{"formula": "β-Si₃N₄(0001) with OH and NH coverages of 6.0 and 6.0 nm⁻²", "case": "etch step (*N)Si(OH)3 + H2O(g) + H2O(g) → *NH + H2O(g) + Si(OH)4(g) (H2O breaking the last Si-N back bond, with a second H2O as the proton's relay; once the site has reacted with 2 H2O), 1.50 nm² supercell", "xc": "r²SCAN+rVV10", "remark": "not checked against measurements; the reference surface relaxed to a lower form; the surface is metastable, as it has a lower form", "E(slab with both reactants co-adsorbed) − E(slab) − ΣE(isolated molecules) [eV]": -1.24, "energy of reaction for infinitely separated reactants and products [eV]": -0.04, "reaction energy before product desorption (relative to isolated reactants) [eV]": -1.63, "total desorption energy of the two gaseous products [eV]": 1.59}
{"formula": "bare α-quartz SiO₂(0001) reconstructed into surface Si–O–Si bridges", "case": "etch step (*O)3SiF + HF(g) + HF(g) → (*O)2SiF2 + *OH + HF(g) (HF breaking the Si-O back bond, with a second HF as the proton's relay; once the site has reacted with 1 HF), 1.44 nm² supercell", "xc": "r²SCAN+rVV10", "remark": "not checked against measurements", "E(slab with both reactants co-adsorbed) − E(slab) − ΣE(isolated molecules) [eV]": -0.78, "energy of reaction for infinitely separated reactants and products [eV]": 0.12, "overall reaction energy at the best site identified (reactants and products both separated) [eV]": -0.41, "reaction energy before product desorption (relative to isolated reactants) [eV]": -0.25}
{"formula": "Ge(110):H (1 H per top Ge)", "case": "etch step (*Ge)(*GeH)2Ge(OH) + H2O(g) + NH3(g) → (*Ge)(*GeH)Ge(OH)2 + *GeH2 + NH3(g) (H2O breaking the Ge-Ge chain bond, with NH3 as the proton's relay), 1.36 nm² supercell", "xc": "r²SCAN+rVV10", "remark": "not checked against measurements", "E(slab with both reactants co-adsorbed) − E(slab) − ΣE(isolated molecules) [eV]": -0.89, "energy of reaction for infinitely separated reactants and products [eV]": 0.88, "reaction energy before product desorption (relative to isolated reactants) [eV]": 0.67, "E_des of the gaseous product [eV]": 0.21}